We ran MACE-MPA-0 (machine-learned potential) on CoNi3TaGe (P3m1, trigonal) (remark: without LO-TO splitting) and found that its maximum zone-center phonon frequency (no LO-TO splitting) is 286 cm⁻¹. When UNi5 (F-43m, cubic) (+4.5% biaxial strain in (111), no Poisson relaxation) is calculated with GGA-PBEsol (remark: without LO-TO splitting), the maximum zone-center phonon frequency (no LO-TO splitting) is 353 cm⁻¹. We ran MACE-MPA-0 (machine-learned potential) on Cs2MgGe (Cmcm, orthorhombic) (remark: without LO-TO splitting) and found that its maximum zone-center phonon frequency (no LO-TO splitting) is 276 cm⁻¹. We ran MACE-MPA-0 (machine-learned potential) on Ni5Si2 (C2/c, monoclinic) (remark: without LO-TO splitting) and found that its maximum zone-center phonon frequency (no LO-TO splitting) is 373 cm⁻¹. When PdFe4 (C2/m) is calculated with SevenNet-l3i5 (machine-learned potential) (remark: without LO-TO splitting), the maximum zone-center phonon frequency (no LO-TO splitting) is 289 cm⁻¹. When Ge6SnSSe6 (R3m, rhombohedral) is calculated with MACE-MPA-0 (machine-learned potential) (remark: without LO-TO splitting), the maximum zone-center phonon frequency (no LO-TO splitting) is 231 cm⁻¹. We ran GGA-PBEsol on NpP (P63/mmc, hexagonal) (remark: without LO-TO splitting) and found that its maximum zone-center phonon frequency (no LO-TO splitting) is 269 cm⁻¹. We ran DFT-LDA on Ge2CuS3 (P-3m1, trigonal) (remark: without LO-TO splitting) and found that its maximum zone-center phonon frequency (no LO-TO splitting) is 305 cm⁻¹. When LiInGa4Se8 (P-42m) is calculated with PET-OMAD-S (machine-learned potential) (remark: without LO-TO splitting), the maximum zone-center phonon frequency (no LO-TO splitting) is 357 cm⁻¹. We ran r²SCAN on MnNi4 (I4/m, tetragonal) (remark: without LO-TO splitting) and found that its maximum zone-center phonon frequency (no LO-TO splitting) is 267 cm⁻¹. When MoPt5Cu4 (P4/mmm, tetragonal) is calculated with EAM (force field) (remark: without LO-TO splitting), the maximum zone-center phonon frequency (no LO-TO splitting) is 234 cm⁻¹. When ordered Hg0.2Zn0.8S (I-4, tetragonal) is calculated with Stillinger-Weber (force field) (remark: without LO-TO splitting), the maximum zone-center phonon frequency (no LO-TO splitting) is 463 cm⁻¹.